Q: What does r2SCAN give for a Sr substitutional on Hf complexed with a Sc substitutional on Hf in HfZrO4 (space group Pc, monoclinic) (polar orthorhombic phase, Hf and Zr in alternate (001) planes, charge -1, atom: Sr with 8 O at 2.34 to 2.92 Å, part of the defect)?
A: The Sr Bader charge q (ground state) is 1.61 e.